Q: What does DFT-PBEsol give for the (100) surface of SrMnNiAs2 (space group I-4m2) (6.0 Å film)?
A: The mean nearest-neighbour distance is 2.478 Å, the slab thickness between the outermost nuclei is 4.180 Å and the closest atom–atom distance is 2.232 Å.

Q: What does DFT-r2SCAN give for a Sr₃Al₂Ge₂(010) slab (space group Immm) (film thickness 7.2 Å)?
A: The mean nearest-neighbour distance is 2.845 Å, the slab thickness between the outermost nuclei is 5.394 Å and the closest atom–atom distance is 2.500 Å.

Task: estimate the DFT-r2SCAN result for a Ti₂Co₃Al(100) slab (space group Cmmm) (film thickness 4.1 Å) (remark: doubtful).
Answer: mean nearest-neighbour distance 2.431 Å, slab thickness between the outermost nuclei 2.135 Å and closest atom–atom distance 2.422 Å

Q: What does DFT-HSE06 give for a Sr₂In₂O₅(100) slab (space group C2/m) (film thickness 19.2 Å)?
A: The mean nearest-neighbour distance is 2.218 Å, the slab thickness between the outermost nuclei is 17.22 Å and the closest atom–atom distance is 2.087 Å.

Task: estimate the DFT-r2SCAN result for a La₃ZnIn₂(101̄0) slab (space group P3̄m1) (film thickness 4.7 Å).
Answer: mean nearest-neighbour distance 3.152 Å, slab thickness between the outermost nuclei 3.299 Å and closest atom–atom distance 3.059 Å

Q: What does DFT-r2SCAN give for a Fr₂KAlCl₆(110) slab (space group Fm3̄m) (film thickness 11.2 Å)?
A: The mean nearest-neighbour distance is 2.660 Å, the slab thickness between the outermost nuclei is 10.69 Å and the closest atom–atom distance is 2.247 Å.

Q: What does DFT-PBEsol give for an Y₂RuCo(110) slab (space group Fm3̄m) (film thickness 9.4 Å)?
A: The mean nearest-neighbour distance is 2.753 Å, the slab thickness between the outermost nuclei is 7.184 Å and the closest atom–atom distance is 2.671 Å.

Task: estimate the DFT-r2SCAN result for a Co₂PtNi₈(001) slab (space group C2/m) (film thickness 10.7 Å).
Answer: mean nearest-neighbour distance 2.413 Å, slab thickness between the outermost nuclei 10.20 Å and closest atom–atom distance 2.375 Å

Task: estimate the DFT-PBEsol result for a film with its surfaces parallel to the (110) planes of HfFeRhAl (approximately 9 Å thick, with Tl on the outermost Al sites).
Answer: mean nearest-neighbour distance 2.585 Å, out-of-plane distance between the outermost atoms 7.637 Å and minimum distance d_min from a substitution site to any atom in the rest of the slab 2.680 Å

Q: What does DFT-r2SCAN give for the (100) surface of La2Ir2Cu (space group Immm) (6.4 Å film)?
A: The mean nearest-neighbour distance is 2.647 Å, the slab thickness between the outermost nuclei is 4.738 Å and the closest atom–atom distance is 2.465 Å.

Task: estimate the DFT-r2SCAN result for the (100) surface of YIrZn (space group Cmcm) (6.2 Å film).
Answer: mean nearest-neighbour distance 2.607 Å, slab thickness between the outermost nuclei 4.391 Å and closest atom–atom distance 2.543 Å

Task: estimate the DFT-PBEsol result for a (001) film of FeF2 (about 10 Å thick, with Cl for the outermost F).
Answer: mean nearest-neighbour distance 2.058 Å, out-of-plane distance between the outermost atoms 9.595 Å and minimum distance d_min from a substitution site to any atom in the rest of the slab 2.272 Å

Q: What does DFT-r2SCAN give for a Sc₄Au₃In(112̄0) slab (space group R3̄m) (film thickness 7.2 Å)?
A: The mean nearest-neighbour distance is 2.847 Å, the slab thickness between the outermost nuclei is 5.894 Å and the closest atom–atom distance is 2.740 Å.

Q: What does DFT-r2SCAN give for a Nb₄B₂SnS(112̄0) slab (space group P6̄m2) (film thickness 4.9 Å)?
A: The mean nearest-neighbour distance is 2.316 Å, the slab thickness between the outermost nuclei is 3.909 Å and the closest atom–atom distance is 2.179 Å.

Task: estimate the DFT-r2SCAN result for a fluorite-type PtSn₂(110) slab (film thickness 11.4 Å).
Answer: mean nearest-neighbour distance 2.738 Å, slab thickness between the outermost nuclei 9.320 Å and closest atom–atom distance 2.640 Å

Task: estimate the DFT-r2SCAN result for a NbVMo₂B₄(010) slab (space group Amm2) (film thickness 7.9 Å).
Answer: mean nearest-neighbour distance 2.025 Å, slab thickness between the outermost nuclei 6.366 Å and closest atom–atom distance 1.725 Å